Simulation summary

HISS predicts that a (100)-oriented surface of As2HfS2Zr (space group Imm2) (3.6 Å film) (remark: doubtful: the gap is so narrow that the bands may be crossed or inverted) has a calculated smallest direct gap of 0.081 eV.

DFT-LDA gives Ga3InSe3Te (space group Cm) a calculated smallest direct gap of 0.412 eV.

optB88-vdW predicts that a (100)-oriented surface of barium titanium selenide (Ba2TiSe4) (space group I4/mmm) (9.8 Å film) has a calculated smallest direct gap of 0.489 eV.

HSE12 gives a (10-10)-oriented surface of magnesium nitride (Mg3N2) (space group P63/mmc) (6.0 Å film) a calculated smallest direct gap of 1.672 eV. When bulk Mg3N2 (anti-bixbyite, Ia-3) is measured, the band gap is 2.8 eV.

sX-LDA gives Be3ZnCd2Se3Te3 (space group P31m) a calculated smallest direct gap of 2.087 eV.

rVV10 gives a two-dimensional structure of MoSSe3W (space group Pmc21) (3 layers) a calculated smallest direct gap of 0.954 eV.

DFT-LDA gives a (110)-oriented surface of barium bismuth oxide (Ba5Bi2O2) (space group C2/m) (10.3 Å film) a calculated smallest direct gap of 0.423 eV.

HSE06@PBE gives a two-dimensional structure of orthorhombic antimony(III) selenide (1 layer) a calculated smallest direct gap of 1.298 eV. In experiments on bulk Sb2Se3 (orthorhombic, Pnma), the smallest direct gap is 1.17 eV (298 K).

N12-SX gives a (001)-oriented surface of sodium silver chloride (Na2AgCl3) (space group I4/mmm) (8.3 Å film) a calculated smallest direct gap of 4.812 eV.

HSE06 hybrid DFT predicts that a (11-20)-oriented surface of rubidium lead thallium bromide (RbPbTlBr6) (space group P312) (3.8 Å film) has a calculated smallest direct gap of 3.146 eV.

HSE06 hybrid DFT gives a (100)-oriented surface of TlSe-type GaInTe2 (12.4 Å film) a calculated smallest direct gap of 0.595 eV.

r2SCAN+D3(BJ)+SOC predicts that a two-dimensional structure of H2ILa (space group P-3m1) (2 layers) has a calculated smallest direct gap of 2.925 eV.

rev-vdW-DF2 predicts that a thin film exposing the (010) face of beryllium zinc telluride (BeZnTe2) (about 8 Å thick ({11-20} on the underlying hexagonal axes), with Se for the outermost Te) has a calculated smallest direct gap of 2.543 eV.

r2SCAN meta-GGA gives a (001)-oriented surface of calcium diselenite (CaSe2O5) (space group C2/c) (8.0 Å film) a calculated smallest direct gap of 4.101 eV.

HSE06 hybrid DFT gives yttrium sesquiselenide (Y2Se3) (space group Fddd) a calculated smallest direct gap of 2.212 eV.

HSE06 hybrid DFT gives a (11-20)-oriented surface of LaO6SbSn (space group P312) (8.0 Å film) a calculated smallest direct gap of 3.889 eV.